DFT results

Al₂O₃, thin (0001)-oriented layer, about 9 Å thick, with V for the outermost Al
functional: PBEsol
average nearest-neighbour interatomic distance: 1.836 angstrom
geometric thickness (center to center of the outermost atoms): 7.601 angstrom
d_NN between a substituted site and the rest of the film: 1.794 angstrom

AlN, 2D sheet
functional: PBEsol
average nearest-neighbour interatomic distance: 1.799 angstrom
geometric thickness (center to center of the outermost atoms): 0.000 angstrom
mean nearest-neighbour (NN) distance of aluminum for a coordination number of 3: 1.799 angstrom

As₂LaRh₂ (100) [P4/nmm, #129], 6.5 Å film
functional: PBE
average nearest-neighbour interatomic distance: 2.589 angstrom
slab thickness d between the centres of the outermost atoms: 4.878 angstrom
shortest interatomic distance: 2.400 angstrom

InSb2S4Cl [C2/m], sheet, 2 layers
functional: r2SCAN+D3(BJ)
average nearest-neighbour interatomic distance: 2.530 angstrom
geometric thickness (center to center of the outermost atoms): 9.640 angstrom
mean interlayer spacing ⟨d⟩: 5.691 angstrom

ordered Hf₀.₅Zr₀.₅C (110) [P4/mmm, #123], 11.5 Å film
functional: LDA
average nearest-neighbour interatomic distance: 2.262 angstrom
slab thickness d between the centres of the outermost atoms: 9.234 angstrom
shortest interatomic distance: 2.194 angstrom

AuNi₂ (100) [C2/m, #12], 13.1 Å film
functional: PBE
average nearest-neighbour interatomic distance: 2.543 angstrom
slab thickness d between the centres of the outermost atoms: 10.98 angstrom
shortest interatomic distance: 2.475 angstrom

CdHgTe₃Zn, thin (010)-oriented layer, about 9 Å thick ({100} on the underlying tetragonal axes), with S for the outermost Te
functional: PBE
average nearest-neighbour interatomic distance: 2.547 angstrom
geometric thickness (center to center of the outermost atoms): 6.519 angstrom
d_NN between a substituted site and the rest of the film: 2.315 angstrom

IrMoO₅ (010) [Amm2, #38], 9.9 Å film
functional: PBE
average nearest-neighbour interatomic distance: 1.881 angstrom
slab thickness d between the centres of the outermost atoms: 8.820 angstrom
shortest interatomic distance: 1.771 angstrom